First-principles data

According to PET-OMAD-S (machine-learned potential), GaIn₂Te₃ (P-3m1, #164) has a C44 of 20.88 GPa, a Poisson's ratio ν_H in the Hill approximation of 0.324, a polycrystalline longitudinal sound velocity of 3.232 km s⁻¹, a v_t (polycrystal) of 1.650 km s⁻¹ and a Θ_D (elastic) of 182.4 K. At the PET-MAD-S 1.6 (machine-learned potential) level, PbZnS2 (R-3m) shows a C44 of 29.51 GPa, a Poisson's ratio ν_H in the Hill approximation of 0.363, a polycrystalline longitudinal sound velocity of 3.964 km s⁻¹, a v_t (polycrystal) of 1.838 km s⁻¹ and a Θ_D (elastic) of 223.5 K. At the PET-OMat-S (machine-learned potential) level, BaFe2ZrO6 (P4/mmm) shows a C44 of 31.25 GPa, a Poisson's ratio ν_H in the Hill approximation of 0.335, a polycrystalline longitudinal sound velocity of 6.053 km s⁻¹, a v_t (polycrystal) of 3.015 km s⁻¹ and a Θ_D (elastic) of 438.9 K. At the PBEsol level, trisodium arsenide (Na₃As) (P6₃/mmc, #194) shows a C44 of 10.30 GPa, a Poisson's ratio ν_H in the Hill approximation of 0.253, a polycrystalline longitudinal sound velocity of 4.172 km s⁻¹, a v_t (polycrystal) of 2.400 km s⁻¹ and a Θ_D (elastic) of 272.2 K.